DFT results

## Tl2ScF5 (No. 15)
r2SCAN results
electron density of states mass: 0.97 m_e
effective density of conduction states at 300 K: 2.4e+19 per cm³
distance to the next conduction band: 0.36 eV
hole mass: 2.3 m_e
hole density of states mass: 5.0 m_e
effective density of valence states at 300 K: 2.8e+20 per cm³

## Ta2Fe3Pt4 (C2/m)
r2SCAN results
states at the Fermi level per eV per atom of its element (Ta 5d): 0.62
states at the Fermi level per eV per atom of its element (Fe 3d): 0.67
states at the Fermi level per eV per atom of its element (Pt 5d): 0.22